Simulation summary

According to ωB97M-V/SMD//B3LYP-D4, the fourth transition state in the aqueous cleavage of the Si-N bond of Si(NH2)2(OH)-NHSiH3 (a cluster model of silicon nitride) by HF with H3PO4 (3 further explicit waters, etchant at 1 mol/L, its parts already together, associative path; at this point: Si-N breaks) has a WBI(Si–N_leaving) of 0.06, an IAO-derived charge of the silicon center of 1.90 e and a q_IAO(leaving N) of -1.03 e.
According to PBE0-D3(BJ)//ωB97X-D3(BJ), the gas-phase reaction Al(CH3CH(CH3)O)(CH3)2 + SiCl(OSiH3)3 → Al(CH3)2Cl + Si(OSiH3)3(OCH(CH3)2) (second reactant: a molecular model of a chloride; surface modeled: silica) (remark: not checked against measurements) has a ΔH_rxn at 298 K of -49.6 kJ mol⁻¹.